Calculated properties

crystal & space group & system & functional & remark & result & experimental value \\
\hline
CoPdAu2In & P3m1 & - & HISS & - & volume 18 Å^3/atom & - \\
InAuS$_2$ & Pna2$_1$, No. 33 & - & r2SCAN meta-GGA & - & volume 25 Å^3/atom & - \\
NiPt$_2$ & Cmcm, No. 63 & fixed Ir$_2$Ni cell & r2SCAN meta-GGA & - & density of states within about 0.2 eV of the Fermi energy 0.977 states/eV per atom; degree of spin polarisation around E$_F$ -54.93 %; VRH shear modulus G 112.5 GPa; VRH Young's modulus 303.3 GPa; maximum atom-resolved spin moment 0.928 Bohr magnetons; polycrystalline Poisson's ratio ν (Hill average) 0.348 & - \\
AlPd$_7$ & I4/mmm, No. 139 & ε$_{biax}$ = +1.6% in the (001) plane & MACE-MPA-0 (machine-learned potential) & - & volume 15 Å^3/atom & - \\
C4H16B5NO11 & P1 & +1.5% biaxial strain in the (001) plane & r²SCAN+rVV10 & doubtful: the cell isn't fully relaxed & electron effective mass m* 0.71 mₑ & - \\
InPd$_2$Ta & P4/mmm, No. 123 & - & HSE06 hybrid DFT & - & enthalpy of formation -0.4 eV atom⁻¹ & - \\
zincblende cadmium sulfide & - & - & HSE03 & - & calculated band gap E$_g$ 1.9 eV & band gap 2.42 eV (sphalerite, 298 K) \\
Zn$_8$NbMn$_3$ & P3m1, No. 156 & P = 10 GPa & DFT (PBEsol) & - & density of states within about 0.4 eV of the Fermi energy 0.562 states/eV per atom; degree of spin polarisation around E$_F$ -31.05 %; maximum atom-resolved spin moment 3.053 Bohr magnetons & - \\
Mn3Fe3Co2Pt2 & P4mm & - & DFT (PBEsol) & - & crystallographic density D$_x$ 11.53 g cm⁻³; average nearest-neighbor distance 2.465 angstrom; a 2.791 angstrom; cell parameter along the c axis 15.53 angstrom; avg. NN distance at the Pt site (12 neighbors) 2.695 angstrom & - \\
Li4HF3 & Pm-3m & +1.5% uniaxial strain along [111] & HSE06 hybrid DFT & - & calculated band gap E$_g$ 8.6 eV & - \\
Al$_4$In$_2$As$_5$Sb & P3m1, No. 156 & P = 8 GPa & r2SCAN meta-GGA & - & volume 23 Å^3/atom & - \\
IrMo & Pm-3m, No. 221 & - & DFT (PBEsol) & doubtful: two programs disagree under PBEsol & k at 589 nm 4.058; k at 193 nm 2.632 & - \\
LuCu$_{3}$P$_{2}$ & P$\bar{3}$m1, trigonal & - & r²SCAN-L & - & enthalpy of formation -0.5 eV atom⁻¹ & - \\
InZn$_2$Y$_2$ & P4/mbm, No. 127 & - & DFT-LDA & doubtful: it includes the strain energy of another functional's geometry & enthalpy of formation -0.5 eV atom⁻¹ & - \\
ordered Cs$_{0.5}$Na$_{0.5}$MgSb$_{0.75}$As$_{0.25}$ & I4mm, No. 107 & - & DFT (PBEsol) & - & volume 32 Å^3/atom & - \\
GaBN2 & P-6m2 & at 2 GPa & PET-MAD-S 1.6+D3(BJ) (machine-learned potential) & - & volume 12 Å^3/atom & - \\